Computed values

We ran RPBE//rev-vdW-DF2 on CF₃CO(ads) → CCF₃(ads) + O(ads) on the Rh(100) surface and found that its E_TS − E_IS, with the adsorbed reactant as initial state is 1.02 eV. We ran optB88-vdW//rev-vdW-DF2 on the elementary step CH_ads → C_ads + H_ads at the Al-terminated NiAl(100) surface (remark: the same calculation in rev-vdW-DF2 missed its lab check) and found that its E_TS − E_IS, with the adsorbed reactant as initial state is 1.49 eV. We ran RPBE//rev-vdW-DF2 on the reaction CCCH2CHC(O)O* → CCCH2CC(O)O* + H* on Ir(100) and found that its E_TS − E_IS, with the adsorbed reactant as initial state is 0.39 eV. When the reaction TiO(CH3CH(CH3)O)2* → Ti(CH3CH(CH3)O)2* + O* on N/Ti-terminated TiN(100) is calculated with optB88-vdW//rev-vdW-DF2 (remark: the same calculation in rev-vdW-DF2 missed its lab check), the E_TS − E_IS, with the adsorbed reactant as initial state is 2.55 eV. We ran r2SCAN+rVV10//rev-vdW-DF2 on loss of one I atom from adsorbed SiHI to the surface, forming SiH* and I*, on Si-terminated Mo₅Si₃(110) (remark: the same calculation in rev-vdW-DF2 missed its lab check) and found that its E_TS − E_IS, with the adsorbed reactant as initial state is 0.29 eV. We ran RPBE//rev-vdW-DF2 on the reaction Ni(iPr-amd)2* → Ni(CH3CH(CH3)NC(CH3)NC(CH3)CH3)(iPr-amd)* + H* on Al-terminated Ni2Al3(10-11) (iPr-amd: N,N'-diisopropylacetamidinate) (remark: the barrier may be far too high, as the path may not begin at the reactant's lowest pose) and found that its E_TS − E_IS, with the adsorbed reactant as initial state is 1.53 eV and its saddle-point energy with respect to the gaseous reactant is -0.55 eV. We ran RPBE//rev-vdW-DF2 on the reaction Al(EtCp)(CH3)2* → Al(CH3)2* + (EtCp)* on Al-terminated RuAl(100) (remark: an adsorbate's ring lies on the surface, and has nearly left its metal) and found that its E_TS − E_IS, with the adsorbed reactant as initial state is 0.46 eV. We ran optB88-vdW//rev-vdW-DF2 on CH₃CH(CH₃)OH* → CH₃CH(CH₃)O* + H* on Ru(0001) precovered with 2.9 CH₂CHCH₂/nm² (in-plane cell area 1.02 nm²) (remark: the same calculation in rev-vdW-DF2 missed its lab check on clean surfaces' barriers) and found that its E_TS − E_IS, with the adsorbed reactant as initial state is 0.51 eV.